{"formula": "Li2NbO3 (lithium niobium oxide)", "sg": "C2/m", "xc": "HSE06 hybrid DFT", "calculated Eg^dir [eV]": 2.157}
{"formula": "Ga5In3Se4S4", "sg": "P1", "case": "V_Se^× (site 1 of 4), 32-atom cell, from the pure elements", "xc": "HSE06+D3(BJ)", "remark": "doubtful: it includes the strain energy of another functional's geometry", "formation enthalpy [eV]": 2.52}
{"formula": "Fe-Co-Al compound Fe2CoAl", "sg": "F-43m", "case": "(110) facet, 4.0 Å film", "xc": "r2SCAN meta-GGA", "density of states N(E) averaged over approximately EF ± 0.2 eV [states/eV per atom]": 0.605, "spin polarization P close to the Fermi level [%]": -34.97, "maximum site-projected spin moment [Bohr magnetons]": 2.867}
{"formula": "Ti2Fe3As2 (titanium iron arsenide)", "sg": "R3m", "case": "Y_Ti (13-fold site), 25% Y", "xc": "PBEsol+SOC", "remark": "doubtful: the moment doesn't fit the electron count, so bands are partly filled on this k-mesh", "net magnetic moment of the simulation cell (spin only) [Bohr magnetons]": 3.858, "maximum site-projected spin moment [Bohr magnetons]": 2.049, "largest absolute orbital contribution to an atom's magnetic moment [Bohr magnetons]": 0.061}
{"formula": "Ca4FeO5", "sg": "I4/m", "case": "(100) surface, 3.7 Å film", "xc": "r2SCAN meta-GGA", "maximum site-projected spin moment [Bohr magnetons]": 3.499}
{"formula": "Sr-Pt-Ga-Bi compound Sr2Pt4Ga3Bi", "sg": "C222", "case": "V_Ga^× (4-fold site), 30-atom cell, from the pure elements", "xc": "HSE06 hybrid DFT", "remark": "doubtful: it includes the strain energy of another functional's geometry", "formation enthalpy [eV]": 0.86}
{"formula": "Mo-Pd compound MoPd12", "sg": "Im-3", "case": "Mo_Pd^×, 26-atom cell", "xc": "HISS", "density of states N(E) averaged over approximately EF ± 0.4 eV [states/eV per atom]": 0.526}
{"formula": "Fe3Pd4Ni", "sg": "C2/m", "case": "Ag substituting for Pd, 1 in 16", "xc": "DFT-LDA", "density of states N(E) averaged over approximately EF ± 0.4 eV [states/eV per atom]": 0.903, "spin polarization P close to the Fermi level [%]": -60.90, "net magnetic moment of the simulation cell (spin only) [Bohr magnetons]": 43.14, "maximum site-projected spin moment [Bohr magnetons]": 3.033}
{"formula": "Sr2Sn", "sg": "Pnma", "case": "(001) surface, 10.0 Å film", "xc": "HSE06 hybrid DFT", "ionisation energy [eV]": 2.69}
{"formula": "Cu4Ga3AlO8 (copper gallium aluminum oxide)", "sg": "P2/m", "case": "V_Ga^× (site 1 of 3), 32-atom cell", "xc": "DD-r2SCANH", "calculated widest gap in the density of states around EF [eV]": 1.260, "calculated electronic gap between occupied and empty levels [eV]": 0.000, "net magnetic moment of the simulation cell (spin only) [Bohr magnetons]": 3, "maximum site-projected spin moment [Bohr magnetons]": 0.282}
{"formula": "ZrAg2Rb2S2Se2", "sg": "C2", "case": "La_Zr, 1 in 4", "xc": "r2SCAN-L", "remark": "doubtful: it includes the strain energy of another functional's geometry", "substitution energy [eV]": 1.44}
{"formula": "PtPd2Te6 (platinum palladium telluride)", "sg": "P-3m1", "case": "Br_Te (site 2 of 3), 1 in 24", "xc": "r2SCAN meta-GGA", "cell parameter a [Å]": 4.058, "unit-cell edge length c [Å]": 15.98, "average bond length at the dopant site (3 nearest neighbors) [Å]": 2.816, "ΔV_atom/V_atom [%]": 0.442}